compound & space group & system & functional & remark & result \\
\hline
ordered InP0.5As0.5 & P3m1 & antimony atom occupying a phosphorus lattice site (SbP) (site 3 of 4), site fraction 1/12 & SevenNet-l3i5 (machine-learned potential) & - & substitutional energy 0.20 eV \\
Lu4Sc2IrO12 & P1 & - & DFT-r2SCAN & - & Hill shear modulus 73.54 GPa; Hill Young's modulus EH 192.1 GPa; maximum spin magnetic moment on a single atom 1.365 Bohr magnetons; alloy formation enthalpy from the R-3 parent compounds Sc6IrO12 and Lu6IrO12 4.822 meV per atom; isotropic Poisson ratio (VRH) 0.306; longitudinal sound velocity vl (polycrystalline) 5.610 km s⁻¹ \\
K3SiTe3 & C2/m & B substituting for Si, 1 in 4 & HSEsol & - & calculated maximum bandgap in the neighbourhood of the Fermi energy 1.406 eV; calculated E_gap (HOMO-LUMO) 1.068 eV; net μ_spin per cell 1 Bohr magnetons; maximum spin magnetic moment on a single atom 0.169 Bohr magnetons \\
SrIrNiSb2 & - & film with its surfaces parallel to the (100) planes, around 11 Å in thickness, indices relative to the ordered structure's axes & DFT-PBEsol & - & calculated electronic band gap 0.00 eV \\
Nb3WMo4 & P4/mmm & Ta substituting for Mo (8-fold site), 25% Ta & HSE12s & - & density of states within about 0.4 eV of the Fermi energy 0.627 states/eV per atom \\
Ti3PdPt2Ge2Si & Amm2 & - & r2SCAN-L & - & cell volume per atom 15.5 A^3/atom \\
1T-VSe2 & - & antimony atom occupying a selenium lattice site (Sb_Se), site fraction 1/18 & PBEsol+DMFT & - & largest lasting magnetic moment of any d shell in the paramagnetic regime 0.929 Bohr magnetons; largest instantaneous d-shell moment m_inst 2.040 Bohr magnetons \\
LaNiRhSn2 & P4/nmm & (100) surface, 8.8 Å film & DFT-r2SCAN & - & density of states within about 0.2 eV of the Fermi energy 0.703 states/eV per atom \\
ordered CaRhSi0.5Ge0.5N & P21/m & - & DFT-r2SCAN & - & cell volume per atom 16.1 A^3/atom \\
InAl5 & P4/mmm & (110) surface, 10.4 Å film & SevenNet-0 (machine-learned potential) & - & surface energy γ 0.48 J m⁻² \\
BaMgAsH & P3m1 & - & SevenNet-0 (machine-learned potential) & - & cell volume per atom 23.1 A^3/atom \\
K2Mn3S4 & P2/c & neutral native potassium interstitial (K_i), calculated in a cell of 36 atoms & HISS & not the ground state & calculated maximum bandgap in the neighbourhood of the Fermi energy 2.929 eV; net μ_spin per cell 61 Bohr magnetons; maximum spin magnetic moment on a single atom 4.511 Bohr magnetons \\
(110) Ti4NbRu5 surface & P4/mmm & 4.3-Å-thick slab & BLYP & doubtful: it includes the strain energy of another functional's geometry & surface energy γ 1.79 J m⁻² \\
Cd4STe3 & Amm2 & As substituting for Te (site 2 of 2), 1 in 12 & DFT-HSE06 & doubtful: a missing or small moment may come from starting with too little spin, or none & calculated E_gap (HOMO-LUMO) 0.000 eV \\
TaWN2 & Pc & - & TM & doubtful: it includes the strain energy of another functional's geometry & alloy formation enthalpy from the I41md parent compounds WN and TaN -3.806 meV per atom \\
Pb3Sn2S2Te3 & Cm & - & vdW-DF-C09 & - & calculated E_gap (HOMO-LUMO) 0.141 eV \\
In7As5Sb2 & C2/m & Sn substituting for Sb, 1 in 4 & DFT-PBEsol & - & substitutional energy 0.10 eV \\
Sn3Si6C & Imm2 & (100) surface, 7.8 Å film & MS-B86bl & - & calculated electronic band gap 0.00 eV \\
(010) WAg surface & Cmme & 8.9-Å-thick slab & DFT-HSE06 & - & work function 4.60 eV \\
Sc2Cu2Sn & P4/mbm & - & DFT-PBEsol & - & density of states within about 0.2 eV of the Fermi energy 0.475 states/eV per atom \\
Mg2Pb3S3Se2 & R3m & (11-20) surface, 4.0 Å film & DFT-r2SCAN & - & electron affinity 2.76 eV \\
Ba2PoMnO6 & Fm-3m & - & vdW-DF-C09 & not the ground state & me* 0.32 mₑ \\
Sc6PtSe2 & P-62m & (10-10) surface, 19.4 Å film & DFT-r2SCAN & - & calculated electronic band gap 0.00 eV \\
(10-10) Mg3Y3AgZn2 surface & P-62m & 19.4-Å-thick slab & SevenNet-l3i5 (machine-learned potential) & - & surface energy γ 0.75 J m⁻² \\